Computed values

With LDA (VWN), we obtain for Ti3Pt4 (I4/mmm, tetragonal) a calculated energy band gap of 0.00 eV.
Calculations on LiZrSe2 (P-3m1) (+1.5% uniaxial strain along [0001]) with HSE06 yield a frequency of the lowest Γ-point optical mode (negative values denote imaginary frequencies) of 143.8 cm^-1.
With LDA, we obtain for germanium ditelluride (Pbcn, orthorhombic) (under +6.75% shear between [100] and [001]) (remark: without LO-TO splitting) a highest optical phonon frequency at Γ of 155 cm^-1.
With r²SCAN, we obtain for Al7P3As4 (R3m, rhombohedral) (at the lattice parameters of Ga7P3As4) a mean nearest-neighbor separation of 2.400 Å and a mean distance d_avg of the 4 nearest atoms from the Al site of 2.414 Å.
Calculations on Pt3AuAl8 (Pm-3m) with LDA (remark: without LO-TO splitting) yield a highest optical phonon frequency at Γ of 335 cm^-1.
Calculations on In2SeBr4 (I4/mmm, tetragonal) with LDA (remark: doubtful) yield a static dielectric constant of 20.3.
Calculations on TiCo2Al2 (I4/mmm, tetragonal) with PBEsol+SOC yield a mean density of states in a window of roughly ±0.2 eV centred on EF of 0.854 states/eV per atom, a max. atomic spin moment ms of 1.275 μ_B and a largest single-atom μ_orb (magnitude) of 0.045 μ_B.
With HSE06, we obtain for Cu3ScS4 (Cmmm, orthorhombic) a calculated energy band gap of 0.00 eV.